With PBE0-D3(BJ)/SMD//B3LYP-D4, we obtain for acid hydrolysis of the Si–O bond in the SiO2 cluster model SiF3-OSi(OH)3 by aqueous H3O⁺ (6 further explicit waters, etchant at 1 mol/L, associative path) (remark: this method missed its lab check; the change with temperature is unreliable; probably too high, as the hydronium must stay beside the bond) a base-10 logarithm of the per-bond Eyring rate in s⁻¹ at 80 °C and an etchant concentration of 1 mol L⁻¹ of 4.7 and a base-10 logarithm of the per-bond Eyring rate in s⁻¹ at 160 °C and an etchant concentration of 1 mol L⁻¹ of 4.2.
With r2SCAN-D4/SMD//B3LYP-D4, we obtain for the wet-etch reaction in which aqueous HF2⁻ breaks the Si-Si bond of silicon modeled as a SiF3-SiH2OH cluster (3 further explicit waters, etchant at 1 mol/L, associative path) (remark: this method missed its lab check; the change with temperature is unreliable) a base-10 logarithm of the per-bond Eyring rate in s⁻¹ at 80 °C and an etchant concentration of 1 mol L⁻¹ of 3.5.
Calculations on OH⁻ attack on a ScCl2(H2O)-NHSc(OH)2(H2O) cluster representing ScN with Sc–N bond rupture in aqueous medium (3 further explicit waters, etchant at 1 mol/L, hydrolysis) with ωB97M-V/C-PCM//B3LYP-D4 (remark: this method missed its lab check; the change with temperature is unreliable; the metal has fewer neighbors than in many solids, so may react far more easily than its film; the metal may hold too few waters; ωB97M-V's barriers on metals are below measured ones; forms with a further bridge, which can be much lower, were left out) yield a base-10 logarithm of the per-bond Eyring rate in s⁻¹ at 80 °C and an etchant concentration of 1 mol L⁻¹ of 3.5.
With LC-ωPBE-D3(BJ)/SMD//B3LYP-D4, we obtain for Nb–O bond cleavage in NbO(OH)2-ONbO(OH)2 (a cluster model of Nb2O5) by H2O2 in aqueous solution with the reagent's O–O bond left intact (3 further explicit waters, etchant at 1 mol/L, a path on which the metal first binds the new group) (remark: this method missed its lab check; the change with temperature is unreliable; another path, with a much lower barrier, may be taken instead; rough, as its top isn't a saddle; the metal has fewer neighbors than in many solids, so may react far more easily than its film; the metal may hold too few waters; ωB97M-V's barriers on metals are below measured ones; forms with a further bridge, which can be much lower, were left out) a base-10 logarithm of the per-bond Eyring rate in s⁻¹ at 80 °C and an etchant concentration of 1 mol L⁻¹ of 7.4.
Calculations on the cleavage of the W–O bond by HF in water for the WO2(OH)-OWO2OH cluster model of WO3 (1 further explicit water, etchant at 1 mol/L, a path on which the metal first binds the new group) with ωB97M-V/C-PCM//B3LYP-D4 (remark: this method missed its lab check; the change with temperature is unreliable; the vibrations don't confirm a saddle; the metal has fewer neighbors than in many solids, so may react far more easily than its film; the metal may hold too few waters; ωB97M-V's barriers on metals are below measured ones; forms with a further bridge, which can be much lower, were left out) yield a base-10 logarithm of the per-bond Eyring rate in s⁻¹ at 80 °C and an etchant concentration of 1 mol L⁻¹ of 5.4.
Calculations on the cleavage of the Si–O bond by aqueous F⁻ in the SiF3-OSi(OH)3 cluster model of SiO2 (no further explicit waters, etchant at 1 mol/L, associative path) with PBE0-D3(BJ)/SMD//B3LYP-D4 (remark: this method missed its lab check; the change with temperature is unreliable; rough, as its top isn't a saddle; with so few waters the barrier may be far off) yield a base-10 logarithm of the per-bond Eyring rate in s⁻¹ at 80 °C and an etchant concentration of 1 mol L⁻¹ of -8.1.
With PBE0-D3(BJ)/SMD//B3LYP-D4, we obtain for Si(OH)2F-CH2SiH3 Si-C bond oxidation by the anion HO2⁻ in aqueous solution, cluster model of SiC or SiCO (3 further explicit waters, etchant at 1 mol/L, multistep oxidation) (remark: this method missed its lab check; the change with temperature is unreliable) a base-10 logarithm of the per-bond Eyring rate in s⁻¹ at 80 °C and an etchant concentration of 1 mol L⁻¹ of -4.1.
Calculations on the aqueous cleavage of the Si-O bond of SiH(SiH3)2-OH (a cluster model of silicon) by F⁻ (3 further explicit waters, etchant at 1 mol/L, associative path) with ωB97M-V/SMD//B3LYP-D4 (remark: this method missed its lab check; the change with temperature is unreliable; rough, as its top isn't a saddle) yield a base-10 logarithm of the per-bond Eyring rate in s⁻¹ at 80 °C and an etchant concentration of 1 mol L⁻¹ of -1.6.
Calculations on HF attack on the Ge–H bond of GeH3-H in aqueous solution, with H3O⁺ present (3 further explicit waters, etchant at 1 mol/L, its parts already together, direct path with no adduct) with r2SCAN-D4/SMD//B3LYP-D4 (remark: this method missed its lab check; the change with temperature is unreliable; ωB97M-V's barriers for Ge and SiGe are far above those from measured etch rates) yield a log10 of the per-bond transition state theory rate in s⁻¹ at 80 °C with 1 M preformed etchant complex of -6.0.
Calculations on OH⁻ attack on a Si(OH)3-OSiH3 cluster representing SiO2 with Si–O bond rupture in aqueous medium (6 further explicit waters, etchant at 1 mol/L, associative path) with PBE0-D3(BJ)/SMD//B3LYP-D4 (remark: this method missed its lab check; the change with temperature is unreliable) yield a base-10 logarithm of the per-bond Eyring rate in s⁻¹ at 80 °C and an etchant concentration of 1 mol L⁻¹ of 3.8.
With r2SCAN-D4/SMD//B3LYP-D4, we obtain for acid hydrolysis of the Al–Sb bond in the AlSb cluster model AlCl2(H2O)-SbH2 by aqueous H3O⁺ (3 further explicit waters, etchant at 1 mol/L, hydrolysis) (remark: this method missed its lab check; the change with temperature is unreliable; the metal has fewer neighbors than in many solids, so may react far more easily than its film; the metal may hold too few waters; ωB97M-V's barriers on metals are below measured ones) a base-10 logarithm of the per-bond Eyring rate in s⁻¹ at 80 °C and an etchant concentration of 1 mol L⁻¹ of 6.0 and a base-10 logarithm of the per-bond Eyring rate in s⁻¹ at 160 °C and an etchant concentration of 1 mol L⁻¹ of 5.5.
Calculations on Si–Br cleavage through HF-assisted water attack on SiH3-Br in aqueous solution (3 further explicit waters, etchant at 1 mol/L, associative path) with r2SCAN-D4/SMD//B3LYP-D4 (remark: this method missed its lab check; the change with temperature is unreliable; another of the molecules may react from a side branch more easily; another path, with a much lower barrier, may be taken instead; rough, as its top isn't a saddle) yield a base-10 logarithm of the per-bond Eyring rate in s⁻¹ at 80 °C and an etchant concentration of 1 mol L⁻¹ of 7.3.
With LC-ωPBE-D3(BJ)/SMD//B3LYP-D4, we obtain for Si-Br bond scission by HF in the halogen-etched Si model cluster Si(SiH3)3-Br in water (1 further explicit water, etchant at 1 mol/L, associative path) (remark: this method missed its lab check; the change with temperature is unreliable) a base-10 logarithm of the per-bond Eyring rate in s⁻¹ at 80 °C and an etchant concentration of 1 mol L⁻¹ of 5.5.
With r2SCAN-D4/SMD//B3LYP-D4, we obtain for the aqueous cleavage of the Hf-O bond of HfF3-OSi(OH)3 (a cluster model of a silicate of Hf) by water (3 further explicit waters, in pure water, hydrolysis) (remark: this method missed its lab check; the change with temperature is unreliable; the metal has fewer neighbors than in many solids, so may react far more easily than its film; the metal may hold too few waters; ωB97M-V's barriers on metals are below measured ones; forms with a further bridge, which can be much lower, were left out) a log10 of the per-bond transition state theory rate in s⁻¹ at 80 °C in pure H2O of 4.3 and a log10 of the per-bond transition state theory rate in s⁻¹ at 160 °C in pure H2O of 5.8.
With ωB97M-V/C-PCM//B3LYP-D4, we obtain for the splitting of the silicon model compound SiH2F-SiH3 at the Si-Si bond by the F⁻ anion in water (3 further explicit waters, etchant at 1 mol/L, associative path) (remark: this method missed its lab check; the change with temperature is unreliable; rough, as its top isn't a saddle) a base-10 logarithm of the per-bond Eyring rate in s⁻¹ at 80 °C and an etchant concentration of 1 mol L⁻¹ of 4.0.
With ωB97M-V/C-PCM//B3LYP-D4, we obtain for Si–N bond cleavage in Si(CH2SiH3)(OH)2-NHSiH3 (SiCN cluster model) by two HF molecules in aqueous solution (3 further explicit waters, etchant at 1 mol/L, its parts already together, associative path) (remark: this method missed its lab check; the change with temperature is unreliable; ωB97M-V's Si-N barriers are far below those from measured etch rates) a log10 of the per-bond transition state theory rate in s⁻¹ at 80 °C with 1 M preformed etchant complex of 4.7.
With PBE0-D3(BJ)/SMD//B3LYP-D4, we obtain for the wet-chemical oxidation of the Ge-Si bond of the SiGe model cluster GeH3-SiH3 by AcOOH with HF in water (3 further explicit waters, etchant at 1 mol/L, its parts already together, one-step oxidation) (remark: this method missed its lab check; the change with temperature is unreliable; ωB97M-V's barriers for Ge and SiGe are far above those from measured etch rates) a log10 of the per-bond transition state theory rate in s⁻¹ at 80 °C with 1 M preformed etchant complex of -3.9.
With LC-ωPBE-D3(BJ)/SMD//B3LYP-D4, we obtain for Si-Ge bond oxidation in an aqueous medium with H2O2 as the oxidizing agent (SiGe represented by a Si(OH)3-Ge(SiH3)3 cluster) (3 further explicit waters, etchant at 1 mol/L, multistep oxidation) (remark: this method missed its lab check; the change with temperature is unreliable; ωB97M-V's barriers for Ge and SiGe are far above those from measured etch rates) a base-10 logarithm of the per-bond Eyring rate in s⁻¹ at 80 °C and an etchant concentration of 1 mol L⁻¹ of -4.4.
With ωB97M-V/C-PCM//B3LYP-D4, we obtain for H2O2/HCl oxidation of the Si-H bond in the SiGe cluster model SiH2(GeH3)-H, in water (3 further explicit waters, etchant at 1 mol/L, its parts already together, one-step oxidation) (remark: this method missed its lab check; the change with temperature is unreliable; probably too high, as this functional overestimates saddles with a long O-O bond) a log10 of the per-bond transition state theory rate in s⁻¹ at 80 °C with 1 M preformed etchant complex of -9.6.
With LC-ωPBE-D3(BJ)/SMD//B3LYP-D4, we obtain for the aqueous cleavage of the Si-O bond of SiH(GeH3)2-OH (a cluster model of SiGe) by H3PO4 (3 further explicit waters, etchant at 1 mol/L, direct path with no adduct) (remark: this method missed its lab check; the change with temperature is unreliable) a base-10 logarithm of the per-bond Eyring rate in s⁻¹ at 80 °C and an etchant concentration of 1 mol L⁻¹ of 3.4 and a base-10 logarithm of the per-bond Eyring rate in s⁻¹ at 160 °C and an etchant concentration of 1 mol L⁻¹ of 3.4.
With PBE0-D3(BJ)/SMD//B3LYP-D4, we obtain for Si–O bond cleavage in the silicon oxynitride cluster model Si(NH2)3-OSiH3 by H2PO4⁻ in aqueous solution (3 further explicit waters, etchant at 1 mol/L, associative path) (remark: this method missed its lab check; the change with temperature is unreliable; probably overstates the barrier, as another protonated group would leave first) a base-10 logarithm of the per-bond Eyring rate in s⁻¹ at 80 °C and an etchant concentration of 1 mol L⁻¹ of -0.9 and a base-10 logarithm of the per-bond Eyring rate in s⁻¹ at 160 °C and an etchant concentration of 1 mol L⁻¹ of 1.8.
Calculations on Si–H bond breaking in the silicon cluster model Si(SiH3)F2–H by neutral HF and the H3O⁺ cation in aqueous solution (3 further explicit waters, etchant at 1 mol/L, its parts already together, associative path) with DLPNO-CCSD(T)/CBS//B3LYP-D4 plus ωB97M-V/SMD solvation (remark: this method missed its lab check; the change with temperature is unreliable) yield a log10 of the per-bond transition state theory rate in s⁻¹ at 80 °C with 1 M preformed etchant complex of 0.5.
With ωB97M-V/C-PCM//B3LYP-D4, we obtain for the aqueous cleavage of the Si-O bond of Si(OH)2-O in the ring Si(OH)2O(SiH2O) (a cluster model of strained SiO2) by F⁻ with NH4⁺ (3 further explicit waters, etchant at 1 mol/L, its parts already together, associative path) (remark: this method missed its lab check; the change with temperature is unreliable) a log10 of the per-bond transition state theory rate in s⁻¹ at 80 °C with 1 M preformed etchant complex of 8.4.
Calculations on Si–C bond cleavage by H3PO4 in the low-k organosilicate cluster model Si(OSiH3)2(OH)-CH3 in aqueous solution (3 further explicit waters, etchant at 1 mol/L, direct path with no adduct) with LC-ωPBE-D3(BJ)/SMD//B3LYP-D4 (remark: this method missed its lab check; the change with temperature is unreliable) yield a base-10 logarithm of the per-bond Eyring rate in s⁻¹ at 80 °C and an etchant concentration of 1 mol L⁻¹ of -16.4 and a base-10 logarithm of the per-bond Eyring rate in s⁻¹ at 160 °C and an etchant concentration of 1 mol L⁻¹ of -13.2.